Simulation summary

Crystal & System & Theory & Remark & Result \\
\hline
amorphous indium gallium oxide (In:Ga = 1:1 in atomic ratio) with interstitial oxygen & site stable as a peroxide at charge 0, O coordinated by Ga (1.94 Å) and In (2.27 Å), its partner O by Ga (1.89 Å) and Ga (2.07 Å), with E$_{F}$ at the CBM and the chemical potential taken from ½O$_{2}$ & DD-PBE0 & a learned potential made the glass; not checked against measurements, and a related check on crystals missed; a single hole may be bound too weakly; one site in one model & formation energy (charge -1) 0.26 eV \\
CCHCC adsorbed on the Al/Cu-terminated (101) surface of θ-CuAl$_{2}$ & - & RPBE//rev-vdW-DF2 & the same calculation in rev-vdW-DF2 missed its lab check & formation energy (against CH4(g) and H2(g)) 8.45 eV \\
HCO adsorbed on Rh(111) precovered with 1.9 (EtCp) per nm² & 1.57 nm² cell & rev-vdW-DF2 & this method missed its lab check on clean surfaces & formation energy (against CH4(g), H2O(g) and H2(g)) 1.13 eV \\
an O vacancy near the interface of HfO2 on GaN(0001) & 0.8 Å into the amorphous HfO2 from interface 1, the Ga face, (0001), of GaN against HfO2, at a site bonded to 1 Ga + 2 Hf, Fermi level at the VBM of GaN, against O2 molecules & r²SCAN & one site in one model; includes a wider rearrangement of the stack; not converged with the cell's size; a lower structure may be missing; not checked against measurements & formation energy (charge +2) 2.29 eV \\
atomic aluminum adsorbed on ruthenium (0001) with aluminum preadsorbed at 13.8 atoms/nm² & slab area 1.02 × 10⁻¹⁴ cm² per cell & RPBE//rev-vdW-DF2 & the same calculation in rev-vdW-DF2 missed its lab check on clean surfaces; the surface itself rearranges & formation energy (against Al(s)) -0.38 eV; change in adsorption energy from the clean surface (positive if weaker) 0.13 eV \\
CH adsorbed on Si-terminated Mo$_{3}$Si(110) precovered with 11.8 N per nm² & slab area 1.35 × 10⁻¹⁴ cm² per cell & r2SCAN+rVV10//rev-vdW-DF2 & the same calculation in rev-vdW-DF2 missed its lab check on clean surfaces; the surface itself rearranges; the layer rearranges into a higher form than its reference, and a lower one may exist; the layer has a lower arrangement that the search missed; may include a further rebuilding of the surface & formation energy (against CH4(g) and H2(g)) 0.58 eV; change in adsorption energy from the clean surface (positive if weaker) -0.89 eV \\
Al(C2H5)Cp adsorbed on Al/Cu-terminated η2-CuAl(001) (axes b < c < a) & - & r2SCAN+rVV10//rev-vdW-DF2 & the same calculation in rev-vdW-DF2 missed its lab check & formation energy (against Al(s), CH4(g) and H2(g)) 7.14 eV \\
atomic H adsorbed on Al/Ni-terminated NiAl(110) precovered with 2.4 acac per nm² & 1.64 nm² cell, acac: acetylacetonate & rev-vdW-DF2 & this method missed its lab check on clean surfaces; the layer rearranges into a lower form than its reference & formation energy (against H2(g)) -0.40 eV \\
CH2 adsorbed on Si-terminated MnP-type RhSi(011) (axes b < a < c) precovered with 15.2 Si per nm² & 1.58 nm² cell & r2SCAN+rVV10//rev-vdW-DF2 & the same calculation in rev-vdW-DF2 missed its lab check on clean surfaces; an adsorbed state may be short-lived & formation energy (against CH4(g) and H2(g)) 0.08 eV; change in adsorption energy from the clean surface (positive if weaker) -0.87 eV \\
SiICH$_{3}$ on the Si/Ti-terminated C54 TiSi$_{2}$(131) surface (a < b < c setting) & - & rev-vdW-DF2 & this method missed its lab check & formation energy (against CH4(g), SiH4(g), HI(g) and H2(g)) -1.95 eV \\
Si on Hf's site near the interface of monoclinic HfO2(001) on amorphous SiO2 & 3.9 Å into the monoclinic HfO2 from interface 1, at a site bonded to 7 O, Fermi level at the VBM of monoclinic HfO2, against Si and hcp Hf & r²SCAN & one site in one model; includes a wider rearrangement of the stack; not checked against measurements & formation energy (charge +2) 2.67 eV; formation energy (charge +1) 3.44 eV \\
atomic O adsorbed on Ru/Si-terminated CsCl-type RuSi(110) precovered with 10.3 O per nm² & slab area 0.97 × 10⁻¹⁴ cm² per cell & optB88-vdW//rev-vdW-DF2 & the same calculation in rev-vdW-DF2 missed its lab check on clean surfaces; the surface itself rearranges; the layer rearranges into a lower form than its reference; may include a further rebuilding of the surface & formation energy (against H2O(g) and H2(g)) -0.65 eV; change in adsorption energy from the clean surface (positive if weaker) -0.32 eV \\
TaF adsorbed on Al-terminated Al$_{3}$Ta(110) precovered with 9.3 C per nm² & slab area 1.4 × 10⁻¹⁴ cm² per cell & rev-vdW-DF2 & this method missed its lab check on clean surfaces; the surface itself rearranges; the layer rearranges into a lower form than its reference; an adsorbed state may be short-lived; the layer has a lower arrangement that the search missed; the search may have missed a lower arrangement of the layer; may include a further rebuilding of the surface & formation energy (against Ta(s), HF(g) and H2(g)) -2.35 eV; change in adsorption energy from the clean surface (positive if weaker) -2.22 eV \\
interstitial hydrogen near the interface between Si$_{3}$N$_{4}$ and Si(111) & interface 1, depth 0.6 Å (a-Si$_{3}$N$_{4}$), coordinated by 1 N at charge +1 and by 1 Si at charge -1, E$_{F}$ = Si VBM, H$_{2}$ reference molecules & r²SCAN & one site in one model; its rebonding leaves an atom further out short of a bond; not checked against measurements & formation energy (charge 0) 1.06 eV \\
SiF3 adsorbed on Si-terminated tetragonal WSi2(112) precovered with 14.5 Si per nm² & 1.24 nm² cell & r2SCAN+rVV10//rev-vdW-DF2 & the same calculation in rev-vdW-DF2 missed its lab check on clean surfaces; an adsorbed state may be short-lived; the search may have missed a lower arrangement of the layer & formation energy (against HF(g), SiH4(g) and H2(g)) -5.04 eV; change in adsorption energy from the clean surface (positive if weaker) -0.06 eV \\
SiHBr(ads) on the mixed Sc–Si termination of ScSi(010) (unit cell edges c < a < b) & - & RPBE//rev-vdW-DF2 & the same calculation in rev-vdW-DF2 missed its lab check; some starts fell apart, so it may be short-lived & formation energy (against SiH4(g), HBr(g) and H2(g)) -1.30 eV \\